Mg7 Sr2 (space group R-3m), (10-14)-oriented surface by r²SCAN → surface energy σ 0.69 J/m²
Bi3 S6 Sb1 (space group P2₁/m), (001)-oriented surface by r²SCAN → surface energy σ 0.19 J/m²
Ba2 Pb1 Rh2 (space group C2/c), (110)-oriented surface by r²SCAN → surface energy σ 0.66 J/m²
F3 Li4 (space group R-3m), (01-12)-oriented surface by r2SCAN+D4 (remark: perhaps lowered by a distortion) → surface energy σ 0.57 J/m²
Heusler Fe₂TiAl, (331)-oriented surface by r²SCAN → surface energy σ 2.25 J/m²
Al1 Sn1 Ti6 (space group P-6m2), (10-10)-oriented surface by r²SCAN → surface energy σ 1.89 J/m²
Ca1 In5 O8 (space group F-43m), (100)-oriented surface by r²SCAN → surface energy σ 0.72 J/m²
Cr7 Nd8 O24 Y1 (space group P-1), (201)-oriented surface by r²SCAN → surface energy σ 1.43 J/m²
Zr6Ru7Ga17 (space group Fm-3m), (110) surface by r²SCAN → surface energy σ 1.62 J/m²
As1 La1 O3 (space group P2₁/m), (001)-oriented surface by r²SCAN → surface energy σ 0.58 J/m²
Br48 In1 Sb15 (space group Cm), (021)-oriented surface by r2SCAN+rVV10 → surface energy σ 0.18 J/m²
Cu2 In1 Mg6 (space group Immm), (011)-oriented surface by r²SCAN → surface energy σ 0.85 J/m²
Co1 Fe1 Pt2 (space group P4/mmm), (212)-oriented surface by r²SCAN → surface energy σ 2.15 J/m²
Ga4 O7 Sr1 (space group C2/c), (100)-oriented surface by r2SCAN+rVV10 (remark: perhaps lowered by a distortion) → surface energy σ 1.19 J/m²
double perovskite Sr₂NiWO₆ (space group I4/m), (112)-oriented surface by r2SCAN+U → surface energy σ 1.25 J/m²
Ge1 Hg1 Na1 (space group P2₁/c), (011)-oriented surface by DFT-LDA → surface energy σ 0.52 J/m²
Pd2 Y3 (space group R-3), (10-11)-oriented surface by r²SCAN → surface energy σ 1.04 J/m²
Ga1 Se5 Y6 (space group C2/m), (10-1)-oriented surface by r2SCAN+rVV10 → surface energy σ 0.82 J/m²
As1 O5 Sb1 (space group P2₁2₁2₁), (010)-oriented surface by r²SCAN (remark: perhaps lowered by a distortion) → surface energy σ 1.03 J/m²
Ag3 Bi1 Se4 (space group C2/m), (100)-oriented surface by r2SCAN+rVV10 → surface energy σ 0.55 J/m²
orthorhombic YCrO₃, (100)-oriented surface by r2SCAN+U → surface energy σ 1.77 J/m²
As2 C2 Ti1 V3 (space group P3m1), (10-11)-oriented surface by r²SCAN → surface energy σ 1.88 J/m²
CsCl-type LaTl, (111)-oriented surface by r²SCAN → surface energy σ 0.83 J/m²
Ca11 O16 Sr4 Ti1 (space group I4/mmm), (001)-oriented surface by r²SCAN → surface energy σ 0.59 J/m²